DFT results

InGaZnO4 (amorphous, low density, 4.75 g/cm³), O atom (bonded to 2 In and 1 Zn; 3.50 Å from the defect) at interstitial H (charge -1; as a hydroxyl; nearest metals Zn at 2.4 Å, In at 2.6 Å, In at 2.6 Å, In at 2.9 Å and Zn at 3.2 Å) / r2SCAN (remark: such values missed their lab check; a learned potential made the glass; it may ionize in a larger cell; metals trap two of the electrons, and in HSE06 such forms are almost never as stable as charge +1) / ¹⁷O QCC (C_Q) 3.60 MHz / EFG tensor asymmetry 0.62